With r²SCAN on r²SCAN+rVV10 geometries, we obtain for a Cl atom (bonded to Cl) of intact adsorbed Cl2 on hydroxylated wurtzite ZnO(0001) (5.6 bridging OH/nm²) (adsorption density 0.92 nm⁻²) (remark: the slab has an unscreened polarization field; partly dissociated, with a bond stretched by over 18%; at best metastable, as a reacted form is lower; a bond of the surface opens; less sure, as electrons probably drifted into a level that the hole pulls down) a net Bader charge of the core-ionized chlorine atom, core-hole charge included of 0.07 e and a ΔN_Bader of the adsorbate (core-hole state minus ground state, overestimates charge transfer) of 0.48. With r²SCAN on r²SCAN+rVV10 geometries, we obtain for a Cl atom (in Cl4Mo; bonded to Mo; Cl-Mo 2.25 Å) of the adsorbed product of the step MoCl5 → MoCl4* + Cl* on pristine Au(111) (adsorption density 0.86 nm⁻²) (remark: the real surface's full reconstruction is left out; the product may have lower forms) a ground-state Bader charge of Cl of -0.46 e, a net Bader charge of the core-ionized chlorine atom, core-hole charge included of 0.04 e and a ΔN_Bader of the adsorbate (core-hole state minus ground state, overestimates charge transfer) of 0.84. With r²SCAN on r²SCAN+rVV10 geometries, we obtain for a Cl atom (bonded to W, and to Ir of the surface; Cl-W 2.40 Å, Cl-surface Ir 2.40 Å; one of 2 alike) of intact adsorbed WCl5 on pristine Ir(111) (adsorption density 0.98 nm⁻²) a ground-state Bader charge of Cl of -0.41 e, a net Bader charge of the core-ionized chlorine atom, core-hole charge included of 0.01 e and a ΔN_Bader of the adsorbate (core-hole state minus ground state, overestimates charge transfer) of 0.75. Calculations on a Cl atom (bonded to Si; accepting 2 H bonds from O; Cl-Si 2.39 Å) of intact adsorbed SiH2Cl2 on MgO(111) after surface hydroxylation, with 13.1 OH/nm² in bridging positions (adsorption density 1.09 nm⁻²) with r²SCAN on r²SCAN+rVV10 geometries (remark: at best metastable, as a reacted form is lower; a bond of the surface opens) yield a ground-state Bader charge of Cl of -0.77 e, a net Bader charge of the core-ionized chlorine atom, core-hole charge included of 0.01 e and a ΔN_Bader of the adsorbate (core-hole state minus ground state, overestimates charge transfer) of 0.13. With r²SCAN on r²SCAN+rVV10 geometries, we obtain for a Cl atom (in ClOS; bonded to S, and to Zr of the surface) of reacted SOCl2 (split into ClOS (on O and Zr) and Cl (on Zr)) on bare, unpassivated (-111) surface of the monoclinic polymorph of ZrO2 (adsorption density 0.75 nm⁻²) (remark: other products may be lower) a ground-state Bader charge of Cl of -0.46 e, a net Bader charge of the core-ionized chlorine atom, core-hole charge included of 0.09 e and a ΔN_Bader of the adsorbate (core-hole state minus ground state, overestimates charge transfer) of 0.27. With r²SCAN on r²SCAN+rVV10 geometries, we obtain for a Cl atom (bonded to W; Cl-W 2.29 Å) of intact adsorbed WOCl4 on bare α-Al2O3(0001) (coverage 0.73 per nm²) (remark: partly dissociated, with a bond stretched by over 18%; at best metastable, as a reacted form is lower; a bond of the surface opens) a ground-state Bader charge of Cl of -0.47 e.